Calculated properties

Task: estimate the r²SCAN result for a Ga atom (bonded to 5 O; 2.61 Å from the defect) at interstitial H (charge -1; as a hydroxyl; nearest metals Zn at 2.6 Å, Ga at 2.6 Å, Zn at 2.7 Å, Zn at 2.8 Å and Ga at 2.9 Å) in amorphous ternary oxide containing gallium and zinc in a mole ratio of 1 to 1 (remark: such values missed their lab check; a learned potential made the glass; metals trap two of the electrons).
Answer: quadrupole coupling C_Q of ⁷¹Ga -12.2 MHz and field-gradient asymmetry η 0.43

Q: What does HISS give for Mg incorporated on the Al sublattice in rhombohedral AlLaO₃ [R-3c, No. 167] (overall spin moment 3 μB when the defect charge is +2, 2 μB when it is +1) (remark: from an extrapolated curve; such values missed their lab check)?
A: The relaxation energy (charge +2, from the geometry of charge +1) is 1.11 eV and the Huang Rhys factor (charge +2, from the geometry of charge +1) is 30.

Task: estimate the ωB97M-V//ωB97X-D3(BJ) result for the gas-phase ion-pair formation e⁻ + WCl5(SMe) → WCl5⁻ + SMe⁺ (rearranged) + e⁻ (remark: not checked against measurements; far from the other functionals).
Answer: thermochemical threshold energy at 0 K 5.42 eV

Task: estimate the r2SCAN+rVV10 result for layered hexagonal (held flat) AlN with Mg on 37.5% of the cation sites and W on 12.5% of the cation sites (stress-free, one quasi-random Al24Mg18W6N48 cell) (remark: not checked against measurements; a structure wasn't relaxed in its final electronic state; a structure has almost no gap, so the k-mesh may be too coarse; sensitive to the k-mesh or electronic state).
Answer: energy relative to the wurtzite phase 15.6 meV per formula unit

Task: estimate the RPBE//r2SCAN+rVV10 result for the etch step *RuF3 + *F → RuF4(g) (the Ru is an adatom, and takes F from the terrace) on RuAl(110) with 1.0 F per nm² on its terrace (1.00 nm² cell) (remark: not checked against measurements; a higher saddle may lie on the way; its electronic state is in doubt; r2SCAN+rVV10's magnetism here may be an artefact).
Answer: activation barrier 1.04 eV and reverse barrier (from the adsorbed products) 0.13 eV

Task: estimate the DD-RSH-CAM result for interstitial Au in beta-MoSi2 [P6222] (remark: an unsure finite-size correction; a lower state may be missing; spin-orbit coupling matters here, and is left out; less sure for a partly filled d or f shell; a charge may not be stable; this method missed its lab check).
Answer: transition level above valence band (+1/-1) 0.31 eV and transition level below conduction band (+1/-1) 0.06 eV

Task: estimate the r2SCAN on HSE06 geometries result for a Cu interstitial next to S incorporated on the O sublattice in alpha-quartz SiO₂ (charge 0, spin 1/2, about C1 symmetry, nucleus: O with 2 Si at 1.62 Å, 3.21 Å from the atom with the most spin) (remark: this charge is never the stable one; in a test radical the isotropic part was over 25% off the all-electron value).
Answer: isotropic ¹⁷O hyperfine coupling a -11.4 MHz and axial ¹⁷O hyperfine coupling b (A∥ = a + 2b) -0.90 MHz

Task: estimate the rev-vdW-DF2 result for the reaction Si2H6* → 2 SiH3* on Si-terminated IrSi(011) (axes b < a < c) precovered with 5.1 F per nm² (1.57 nm² surface supercell) (remark: this method missed its lab check on clean surfaces' barriers; an adsorbed state may be short-lived; it may split as it lands; only an estimate, as no saddle converged; further bonds break past the saddle).
Answer: activation barrier from the adsorbed reactant 0.65 eV